Calculated properties

- ZnHfPtPd (F-43m): r2SCAN enthalpy of formation -0.84 eV per atom
- ZnSnBi2 (I-42d): r2SCAN enthalpy of formation 0.05 eV per atom
- Mg2CdHgTe4 (P3m1): LDA enthalpy of formation -0.55 eV per atom
- CsRhS2 (R-3m): PBEsol enthalpy of formation -0.79 eV per atom
- Cs2HgGeSe4 (I-42m): r2SCAN enthalpy of formation -0.84 eV per atom
- TaPdAl (I4mm): rev-vdW-DF2 enthalpy of formation -0.51 eV per atom
- MgGa2SeS2Te (P1): LDA enthalpy of formation -0.79 eV per atom
- HgAlSF (P3m1): rVV10 enthalpy of formation -1.57 eV per atom
- BiAsS3 (Pmn2_1): vdW-DF2 enthalpy of formation -0.31 eV per atom
- InGaPBi (Cc): PBEsol+D3(BJ) (remark: doubtful: it includes the strain energy of another functional's geometry) enthalpy of formation -0.03 eV per atom
- SnS (P3m1): LAK (remark: doubtful: it includes the strain energy of another functional's geometry) enthalpy of formation -0.43 eV per atom [experiment: SnS (Pnma): formation enthalpy = -100 kJ/mol (298 K)]
- Pd5InP (P4/mmm): PBEsol enthalpy of formation -0.60 eV per atom